NbBr4 (C2/m, no. 12) | r2SCAN+D4 | ΔE_f -1.07 eV per atom
Ni2MnI2 (P-3m1) | r2SCAN+rVV10 | ΔE_f 0.01 eV per atom
WRu3Ga2 (I4/mmm, no. 139) | r²SCAN | DOS(E_F)/(mean DOS on the emptier side) 0.38 | electronic density of states (DOS) averaged over the emptier side 0.44 per eV per atom
KMg2N2 (C2/m, no. 12) | r²SCAN | magnetic moment per atom 0.20 μB/atom
KTaI3Cl3 (R3m, no. 160) | r2SCAN+rVV10 | atomic volume 38.9 Å^3/atom
Gd2OCl4 (P2_1/m, no. 11) | r2SCAN+rVV10 | crystal density 5.28 g/cm3 | energy relative to competing phases 51 meV/atom | atomization energy per atom 5.35 eV per atom
CaFe2SiO6 (C2) | r²SCAN | magnetic moment per atom 0.00 μB/atom
brannerite-type ZnV2O6 | r2SCAN+U | crystal density 4.37 g/cm3 | energy relative to competing phases 1 meV/atom; vs experiment: ZnV2O6 (C2): density 4.35 g/cm³
TaRu3 (Pm-3m, no. 221) | r²SCAN | magnetic moment per atom 0.00 μB/atom
2H-ZnSe | r2SCANh | theoretical smallest direct gap 2.52 eV | crystal density 5.27 g/cm3 | energy relative to competing phases -549 meV/atom; vs experiment: band gap 2.8 eV (wurtzite), density 5.266 g/cm³ (wurtzite)
Ir5Si3 (Cmcm, no. 63) | r²SCAN | atomic volume 14.0 Å^3/atom
Sm5Bi3 (P6_3/mcm, no. 193) | PBEsol | ΔE(f → empty bands) in the Hubbard-I limit 5.6 eV
LuPt2Si (Pnma, no. 62) | r²SCAN | compression modulus 170 GPa
Cs2MoO4 (Cmcm, no. 63) | PBE | crystal density 3.90 g/cm3 | energy relative to competing phases 7 meV/atom | atomization energy per atom 5.03 eV per atom; vs experiment: Cs2MoO4 (orthorhombic, Pnma): density 4.38 g/cm³ (298 K)
HgAl2(PO4)2 (I-42m) | r²SCAN | ΔE_f -2.60 eV per atom
PbS (R3, no. 146) | r2SCAN+rVV10 | ΔE_f -0.50 eV per atom; vs experiment: PbS (Fm-3m): formation enthalpy -100.4 kJ/mol (298 K)
PbTaSe2 (P-6m2, no. 187) | r²SCAN | ΔE_f -0.69 eV per atom
K2Ni2TeO6 (Cmcm, no. 63) | r2SCAN+U | ΔE_f -1.53 eV per atom
LuScCl3 (C2/m) | r²SCAN | r2SCAN high-frequency relative permittivity 6.79
Cs2HfBr6 (P-3m1) | r2SCAN+rVV10 | crystal density 4.97 g/cm3 | energy relative to competing phases 17 meV/atom | atomization energy per atom 3.81 eV per atom
Nb5N6 (P6_3/mcm, no. 193) | r²SCAN | shear modulus G 164 GPa | elastic modulus (E) 414 GPa
CsBaBi (P4/nmm, no. 129) | r²SCAN | ΔE_f -0.89 eV per atom
TlLuSe2 (R-3m, no. 166) | vdW-DF-cx | magnetic moment per atom 0.00 μB/atom
BaCdBi2 (I4/mmm, no. 139) | r2SCAN+rVV10 | atomic volume 33.4 Å^3/atom